DFT results

formula & symmetry & case & method & remark & result \\
\hline
perovskite KVF3 & Pm-3m & Ba substituting for K, 1 in 8 & LDA & not the ground state & net spin moment of the cell 24.93 μB; largest spin moment on one atom 2.444 μB \\
Ti2HfGeO8 & Pm & neutral interstitial hydrogen atom (H_i), 24-atom cell & rSCAN & doubtful & net spin moment of the cell 1 μB; largest spin moment on one atom 0.307 μB \\
CaCsI3 & R-3c & selenium substituting for iodine (Se_I), 1 in 18 & r²SCAN & - & net spin moment of the cell 1 μB; largest spin moment on one atom 0.671 μB \\
NiScF5 & C2/c & neutral nickel-on-scandium antisite (Ni_Sc), 28-atom cell & WC & not the ground state & net spin moment of the cell 11 μB; largest spin moment on one atom 1.837 μB \\
ZnMg2O3 & Cmmm & gold substituting for magnesium (Au_Mg) (site 1 of 3), 1 in 16 & TASK & - & net spin moment of the cell 0.995 μB; largest spin moment on one atom 0.530 μB \\
Ta2NiO6 & P42/mnm & vanadium substituting for tantalum, 1 in 8 & PBEsol+SOC & - & net spin moment of the cell 7.988 μB; largest spin moment on one atom 1.539 μB; largest orbital moment on one atom, in size 0.150 μB \\
ordered Rb0.5Na0.5MgBi & P4mm & lithium substituting for magnesium (Li_Mg), 1 in 8 & r²SCAN & doubtful & net spin moment of the cell 0.333 μB; largest spin moment on one atom 0.057 μB \\
Cd7S4Se3 & R3 & phosphorus substituting for sulfur (P_S) (site 1 of 2), 1 in 8 & HSE & doubtful & net spin moment of the cell 0.995 μB; largest spin moment on one atom 0.165 μB \\
Sn3S4Se2 & P3m1 & Sb substituting for Se (site 1 of 2), 12.5% Sb & DD-PBE0 & doubtful & net spin moment of the cell 1 μB; largest spin moment on one atom 0.322 μB \\
NaBS2 & R-3c & As substituting for S (2-fold site), 1 in 24 & r2SCAN+D3(BJ) & - & net spin moment of the cell 1 μB; largest spin moment on one atom 0.220 μB \\
ordered In0.25Al0.75P0.75Sb0.25 & R3m & zinc substituting for aluminum (Zn_Al) (next to 4 P), 1 in 12 & r²SCAN & doubtful: the moment doesn't fit the electron count, so bands are partly filled on this k-mesh & net spin moment of the cell 0.556 μB; largest spin moment on one atom 0.068 μB \\
Mg2PN3 & Cmc21 & gold substituting for phosphorus (Au_P), 25% Au & rSCAN & - & net spin moment of the cell 2 μB; largest spin moment on one atom 0.476 μB \\